Calculations on the etch step *HfBr + HBr(g) → *HfBr-Br + H (on 1 O), where Br is shared with Hf (HBr splitting its H-Br bond; once the site has reacted with 1 HBr) on clean m-HfO$_2$($\bar{1}$11) (lateral cell area of 1.31 nm²) with rev-vdW-DF2//r2SCAN+rVV10 (remark: not checked against measurements; other bonds change too; the product isn't quite the equation's) yield an E(product) − E(separated reactants) of -0.78 eV.